Calculations on hcp Rb [P63/mmc] with GGA-PBE (remark: doubtful: it includes the strain energy of another functional's geometry) yield a ΔE vs. BCC of 4.79 meV per atom.
Calculations on hexagonal close-packed potassium with r²SCAN (remark: doubtful) yield a ΔE vs. BCC of -5.96 meV per atom.